Calculated properties

amorphous In-Ga-Zn oxide (In:Ga:Zn = 10:1:1), O atom (of a hydroxyl; neighbours In at 2.24 Å (which has 6 O), In at 2.40 Å (6 O), In at 2.44 Å (6 O); H at 0.967 Å; 0.97 Å from the defect) at an O vacancy holding two H (charge +2; as one H on metal and a hydroxyl; the missing O was bonded to 4 In; nearest metals In at 2.1 Å, In at 2.2 Å, In at 2.3 Å, In at 2.3 Å and In at 3.4 Å) by LAK on r²SCAN geometries (remark: such values missed their lab check; a learned potential made the glass) → ¹⁷O quadrupolar coupling constant C_Q -6.91 MHz, asymmetry parameter η of the electric field gradient tensor 0.69